DFT results

At the RPBE level, CdO$_4$Sc$_2$ (Fd$\bar{3}$m) shows an electron band mass of 0.37 m0. According to DFT (PBE), As$_2$O$_7$Zn$_2$ (C2/m) (pressurized to 3 GPa) has an electron band mass of 0.28 m0. According to DFT (PBE), a freestanding sheet of S$_8$Sn$_3$Zr (under an in-plane biaxial strain of -1.2%) has an electron band mass of 0.33 m0. According to GLLB-SC, ordered Cd$_{0.25}$Mg$_{0.75}$S$_{0.75}$Te$_{0.25}$ (P3m1) has an electron band mass of 0.28 m0. According to DFT (PBE), ordered Ge$_{0.25}$Si$_{0.75}$O$_2$ (P$\bar{4}$) ((001) plane strained biaxially by +2.4%, remaining dimensions unchanged) has an electron band mass of 1.07 m0. At the DFT (PBEsol) level, ordered Cd$_{0.25}$Zn$_{0.75}$O (Imm2) (remark: doubtful: the gap is so narrow that the bands may be inverted) shows an electron band mass of 0.11 m0. At the PBEsol+D3(BJ) level, ordered ZnS$_{0.1}$Se$_{0.8}$Te$_{0.1}$ (Cm) shows an electron band mass of 0.10 m0. At the LDA (VWN) level, Al$_5$N$_6$Sc (C2/m) (uniaxial strain ε = +2% along [010]) shows an electron band mass of 0.49 m0. At the DFT (PBE) level, ordered Ga$_{0.75}$Al$_{0.25}$N (Pm) ((001) biaxial strain, ε = -2.25%) shows an electron band mass of 0.21 m0. According to PBE+D4, orthorhombic Mg2TlAlCl8 (Cmmm) has an electron band mass of 0.64 m0. At the WC level, LaScAl2O6 (I-42m) shows an electron band mass of 1.30 m0. According to PBEsol+D3, CdS$_6$Zn$_5$ (P3m1) ((0001) biaxial strain, ε = +3%) has an electron band mass of 0.15 m0. According to DFT-LDA, GeMgO$_4$Sn$_2$ (Cm) has an electron band mass of 0.42 m0. At the DFT-LDA level, AlLa$_2$O$_6$Sc (C2/m) shows an electron band mass of 0.89 m0. According to rSCAN, Li$_3$PS$_2$Se$_2$ (Fmm2) (uniaxial strain ε = -4.5% along [001]) has an electron band mass of 0.60 m0. At the rSCAN level, Ga3Al2Sb5 (Imm2) shows an electron band mass of 0.13 m0.